[DFT-r2SCAN] cubic MoO4Sn [P2_13, No. 198]: formation energy = -1.89 eV per atom
[DFT-r2SCAN] orthorhombic Ga4InP5 [Imm2, No. 44]: volume = 21.3 Å³ per atom
[DFT-HSE06] Cd3HgBe2Te6 [P3m1]: computed smallest direct gap = 1.315 eV
[DFT-HSE06] monoclinic F8MgY2 [C2/m, No. 12]: formation energy = -4.14 eV per atom
[DFT-r2SCAN] NaScCdF6 [P3]: volume = 11.0 Å³ per atom
[r2SCAN+D4] Mg3ZnO4 [R-3m]: computed band gap = 4.12 eV
[DFT-PBEsol] trigonal LuSi2SrZn2 [P-3m1, No. 164]: lowest optical phonon at the zone centre (negative if imaginary) = 92.84 cm⁻¹, resistivity from phonons at 300 K (in the basal plane) = 30.69 μΩ cm, resistivity from phonons at 300 K (along c) = 178.9 μΩ cm, electron-phonon coupling constant λ = 0.409, electrons' mean free path at 300 K = 4.621 nm
[DFT-PBEsol] monoclinic In2O7Ti2 [C2/m, No. 12], -3% biaxial strain parallel to (001), zero out-of-plane strain: computed smallest direct gap = 3.325 eV
[PET-MAD-S 1.6 (machine-learned potential)] trigonal O6PbRaTe [P312, No. 149]: volume = 17.2 Å³ per atom
[r2SCAN+SOC] trigonal Mg5P4Sr [P-3m1, No. 164]: volume = 21.3 Å³ per atom
[DD-RSH-CAM] orthorhombic O4SnZr [P2_12_12_1, No. 19]: computed band gap = 5.35 eV
[PET-OMat-S (machine-learned potential)] Pt6AuAs [Fm-3m] (remark: without LO-TO splitting): highest zone-center phonon frequency = 186 cm⁻¹